DFT results

DFT-PBEsol predicts that Mg3Cd2Zn3S8 (space group Cmm2, no. 35) has a m_h* (harmonic average over directions) of 0.493 mₑ.
DFT-PBE gives ZnSnO2 (space group Cm, no. 8) a m_h* (harmonic average over directions) of 0.343 mₑ.
DFT-PBE gives Y2Sc3InN6 (space group Cm, no. 8) a m_h* (harmonic average over directions) of 0.523 mₑ and an alloy formation enthalpy from the C2/m parent compounds Sc5InN6 and Y5InN6 of 36.38 meV per atom.
PBE+D3 gives Cd2SbPS6 (space group Cm, no. 8) a m_h* (harmonic average over directions) of 0.765 mₑ.
DFT-r2SCAN predicts that Sr2HfSnO6 (space group I4/m, no. 87) (remark: doubtful) has a m_h* (harmonic average over directions) of 1.942 mₑ.
DFT-PBEsol predicts that HfGeSi4N8 (space group I-4) (remark: doubtful) has a m_h* (harmonic average over directions) of 2.198 mₑ.
PW91 predicts that Cs2Se3 (space group Cmc21, no. 36) has a m_h* (harmonic average over directions) of 2.515 mₑ.
PBE+D3(BJ) predicts that Zr2SnPtS8 (space group C2/m, no. 12) has a m_h* (harmonic average over directions) of 0.523 mₑ.
PBEsol+D3 predicts that PbHgSe2 (space group R3m, no. 160) has a m_h* (harmonic average over directions) of 0.981 mₑ.
DFT-r2SCAN gives LuSc3Ga2Al2O12 (space group R3, no. 146) a m_h* (harmonic average over directions) of 3.204 mₑ.
DFT-r2SCAN predicts that Al3InP2AsSb (space group Pm, no. 6) has a m_h* (harmonic average over directions) of 0.246 mₑ, an ω_max(Γ) of the simulation cell of 421.9 cm-1 and an alloy formation enthalpy from the Pm parent compounds In4P2AsSb and Al4P2AsSb of 10.28 meV per atom.
r²SCAN+rVV10 predicts that W3S4Se2 (space group Cm) has a m_h* (harmonic average over directions) of 0.650 mₑ.
RPBE gives Mg2WMoO8 (space group C2, no. 5) (remark: doubtful) a m_h* (harmonic average over directions) of 1.471 mₑ.
DFT-PBE predicts that Li4SiO4 (space group Cmcm) has a m_h* (harmonic average over directions) of 2.790 mₑ, a G_VRH of 55.84 GPa, a Hill Young's modulus E_H of 139.2 GPa, an ω_max(Γ) of the simulation cell of 901.9 cm-1, a Hill-averaged Poisson ratio of 0.246 and a longitudinal wave speed c_L in a polycrystal of 8.316 km s⁻¹. Experimentally, Li4SiO4 (P21/m) has a Young's modulus of 138 GPa (ceramic) and a Poisson's ratio of 0.24 (polycrystal, 293 K, 10% porosity).
DFT-r2SCAN predicts that Ba3SrO4 (space group Pm-3m, no. 221) has a m_h* (harmonic average over directions) of 0.950 mₑ.
DFT-PBE gives NaLiIn2Te4 (space group I422) a m_h* (harmonic average over directions) of 0.448 mₑ.
DFT-PBE predicts that zinc metastannate (ZnSnO3) (space group C2/m, no. 12) (remark: doubtful) has a m_h* (harmonic average over directions) of 3.106 mₑ.
DFT-r2SCAN predicts that YZnSiN3 (space group Cc, no. 9) (remark: doubtful) has a m_h* (harmonic average over directions) of 1.599 mₑ.
r²SCAN+rVV10 gives a two-dimensional structure of SnBiSbTe4 (space group R3m, no. 160) (2 ML) a m_h* (harmonic average over directions) of 0.434 mₑ.
GLLB-SC predicts that Cd3WN4 (space group Pmn21, no. 31) (remark: doubtful) has a m_h* (harmonic average over directions) of 1.353 mₑ.
DFT-PBE gives MgZn4Te5 (space group R3m, no. 160) a m_h* (harmonic average over directions) of 0.208 mₑ, a G_VRH of 19.39 GPa, a Hill Young's modulus E_H of 50.24 GPa, an elastic stiffness coefficient c11 of 71.18 GPa and an elastic stiffness coefficient c12 of 27.53 GPa.
PBE+D3(BJ) gives Janus SnSSe a m_h* (harmonic average over directions) of 0.688 mₑ.
GLLB-SC gives boron nitride (BN) (space group P-6m2, no. 187) (remark: doubtful) a m_h* (harmonic average over directions) of 1.682 mₑ.
DFT-r2SCAN gives Sn3SiO8 (space group C2) a m_h* (harmonic average over directions) of 2.220 mₑ.